Computed values

Formula; Symmetry; Case; Theory; Remark; Result
monoclinic NbWSe2Te2; Cm; Bi at the Se position (site 1 of 4), x_Bi = 12.5%; HSE06; doubtful: the cells may differ in a second way, such as a distortion that only some of them made, so their differences needn't come from the stated change; DOS within ~0.4 eV of EF 0.295 states/eV per atom
tetragonal SrRhGa; P4/nmm; -; PET-MAD-S 1.6 (machine-learned potential); -; bulk modulus B0 37 GPa
orthorhombic AgAl3(010) surface; Pmmn; 8.0 Å thick film; optB88-vdW; doubtful: it includes the strain energy of another functional's geometry; surface energy γ 1.0 J/m2
TaCo2Al; Fm-3m; Fe substituting for Al, 1 in 8; PBEsol; -; substitution energy E_sub 1.8 eV
hexagonal Ba2CuZn(10-10) surface; P63/mmc; 7.7 Å thick film; HSE06; doubtful: the k-mesh, or the interpolation on it, may be too coarse; work function 2.6 eV
monoclinic MnNiSe2S2; Cm; -; r²SCAN+rVV10; -; "DOS within ~0.4 eV of EF 0.381 states/eV per atom; spin polarization around the Fermi energy -12.47 %; largest single-site spin moment (m_max) 3.056 μ_B"
monoclinic SrCuInSe3; P21/m; -; HISS+SOC; doubtful; harmonic average of the effective mass of holes over crystal directions 0.661 m₀
MgLaNiAl; -; thin film exposing the (110) face, thickness ≈ 8 Å, indices referred to the ordered cell, Tl substituted for the outermost Al; HSE06; -; work function 4.0 eV
orthorhombic Ru3Co2NiCu2; C222; -; r²SCAN; -; "length of lattice vector a 5.167 Å; b lattice parameter 7.289 Å; cell parameter along the c axis 5.180 Å"
orthorhombic At; Cmce; 2D form, 1 layer thick; HSE06+D3; -; calculated smallest direct gap 1.698 eV
orthorhombic La2CuO4; Cmce; Al at the Cu position, 1 out of 4; optB88-vdW; -; DOS within ~0.4 eV of EF 0.086 states/eV per atom
scheelite-type UGeO4; -; neutral vacant Ge site, 24-atom supercell; r²SCAN; -; "net spin magnetic moment per cell 4 μ_B; largest single-site spin moment (m_max) 1.100 μ_B"
rhombohedral Sc6AlN7; R-3; neutral N self-interstitial, 28-atom supercell; HSE06; -; "calculated max. energy gap near EF 0.453 eV; calculated HOMO-LUMO gap 0.000 eV"
tetragonal PdNiP(100) surface; P4/nmm; 3.6 Å thick film; HSE06; doubtful: it includes the strain energy of another functional's geometry; surface energy γ 1.1 J/m2
rhombohedral Zn5Se3Te2(11-20) surface; R3m; 8.2 Å thick film; BLYP; -; calculated smallest direct gap 1.668 eV
monoclinic TiMo8; C2/m; -; HSE06; -; DOS within ~0.2 eV of EF 0.423 states/eV per atom